Simulation summary

At the PBEsol on HSE06 geometries level, P on Si's site next to a vacancy of Si in 3C-SiC (F-43m) (3C polytype, charge -1, spin 1, about Cs symmetry, nucleus: C with 3 Si at 1.82 to 1.83 Å, 3.32 Å from the atom with the most spin) shows an isotropic ¹³C hyperfine coupling constant of 52.5 MHz, an axial component b of the carbon-13 hyperfine tensor (A∥ = a + 2b) of 19.9 MHz and a spin density integrated over the atom's Voronoi cell of 0.470 electrons.

According to HSE06, N on C's site next to S on C's site in C (Fd-3m) (charge +2, spin 1/2, about C3v symmetry, nucleus: C with 4 C at 1.52 to 1.55 Å, 4.26 Å from the atom with the most spin, mean of 3 alike) has an isotropic ¹³C hyperfine coupling constant of 15.8 MHz, an axial component b of the carbon-13 hyperfine tensor (A∥ = a + 2b) of 2.20 MHz, a spin density integrated over the atom's Voronoi cell of 0.019 electrons, an atomic s spin population ρ$_{s}$ (PAW sphere) of 0.002 electrons and a p-orbital spin population in the atom's PAW sphere of 0.009 electrons.